Calculated properties

A pair made of a Mg substitutional on Hf and a W substitutional on Hf in HfZrO4 in #7 (polar orthorhombic phase, Hf and Zr in alternate (001) planes, charge -1, spin 1/2, about C1 symmetry, nucleus: Hf with 7 O at 2.03 to 2.26 Å, 3.81 Å from the atom with the most spin) was studied in r2SCAN on HSE06 geometries, where its N↑ − N↓ in the atom's Voronoi cell equals 0.003 electrons.
A pair made of substitutional B and substitutional Be in cubic diamond (C) (charge 0, spin 1/2, about Cs symmetry, nucleus: C with 4 C at 1.53 to 1.56 Å, 2.43 Å from the atom with the most spin) was studied in r2SCAN on HSE06 geometries (remark: probably depends on the cell's size), where its N↑ − N↓ in the atom's Voronoi cell equals 0.028 electrons.
Al on Zr's site next to La on Zr's site in monoclinic ZrO2 in P21/c (charge -1, spin 1/2, about C1 symmetry, nucleus: La with 7 O at 2.24 to 2.52 Å, part of the defect, 2.5 Å from the atom with the most spin) was studied in PBEsol on HSE06 geometries (remark: this charge is never the stable one), where its N↑ − N↓ in the atom's Voronoi cell equals 0.016 electrons.
Within DD-PBE0 on HSE06 geometries, a pair made of a N substitutional on O and a Ta substitutional on Hf in monoclinic HfO2 (charge -1, spin 1/2, on the O site with 4 Hf at a mean 2.20 Å, about C1 symmetry, nucleus: Ta with 6 O at 2.05 to 2.24 Å and 1 N at 2.12 Å, part of the defect and with the most spin) is found to have a N↑ − N↓ in the atom's Voronoi cell of 0.643 electrons.